## CsKNa2Cd4P4 [I4mm]
PBEsol results
formation energy: -0.3 eV atom⁻¹

## Sr2Fe3O5 [#65], nonmagnetic calculation
PBEsol results
density of states N(E) averaged over approximately E_F ± 0.4 eV: 1.201 states/eV per atom
relative energy vs. the run started from ferromagnetic order: 558.1 meV per Fe atom

## L12 TiPd3, +2.4% equibiaxial strain in (111), other strain components zero
MEAM (force field) results
softest optical mode frequency at q = 0 (negative if unstable): 113.5 cm^-1

## KAu2PSe4 [#23]
r2SCAN results
cell volume per atom: 28 Å³ per atom

## C6H12S2 [P-1]
GW (G0W0@HSE06) results
calculated band-gap energy: 5.3 eV

## Ti3SbO2 [P-3m1]
r²SCAN+rVV10 results
cell volume per atom: 13 Å³ per atom

## iron distannide [#70]
SevenNet-0 (machine-learned potential) results
remark: without LO-TO splitting
highest optical phonon frequency at Γ: 192 cm^-1

## SnGe3S2TeSe [Cm], at 1.5 GPa
PBEsol results
d_max from Se to its first coordination shell: 2.955 angstrom
volumetric change: -2.915 %

## Ca2Au2Ga3Al [#8], uniaxial [100] strain of +1.2%
PBEsol results
cell volume per atom: 20 Å³ per atom

## GaAl6P6Sb [#160]
LDA results
calculated band-gap energy: 0.0 eV

## Zr3NiO [Cmcm], -0.5% uniaxial strain along [100]
EV93 results
density of states N(E) averaged over approximately E_F ± 0.2 eV: 0.704 states/eV per atom

## Hf2Cr3Si [#194]
rev-vdW-DF2 results
density of states N(E) averaged over approximately E_F ± 0.4 eV: 0.926 states/eV per atom

## Ca4Hf3O10 [I4/mmm]
PBEsol results
electron effective mass: 0.51 m₀

## InMn2Rh3 [P4/mmm], -0.8% uniaxial strain along [001]
EV93 results
total magnetic moment per atom: 1.4 μ_B/atom

## K4Li2AlGaP4 [#23], under an applied pressure of 2 GPa
PBEsol results
cell volume per atom: 21 Å³ per atom

## MnNi5Al [#123]
LDA results
remark: not the ground state; doubtful: it includes the strain energy of another functional's geometry
formation energy: 0.0 eV atom⁻¹